First-principles data

Formula & Space group & System & Functional & Work function [eV] \\
\hline
CoCu$_{5}$Sn$_{6}$ & R$\bar{3}$, rhombohedral & (11$\bar{2}$0) face, film thickness 10.6 Å & r²SCAN & 4.47 \\
Ir$_{4}$Rh$_{3}$ & I4/mmm, tetragonal & (001) face, film thickness 13.3 Å & PBEsol & 5.08 \\